Calculated properties

Task: estimate the PBE linear response, mean field result for triiron silicide (Fe₃Si) in Pm-3m (transition: Curie).
Answer: linear-response mean-field estimate of the Curie point 1308 K

Task: estimate the PBE linear response, mean field result for chromium silicon tritelluride (CrSiTe₃) in R-3 (transition: Curie).
Answer: linear-response mean-field estimate of the Curie point 130 K

Q: What does PBE linear response, mean field give for As2 Mn1 in Pnnm (transition: Curie)?
A: The linear-response mean-field estimate of the Curie point is 109 K.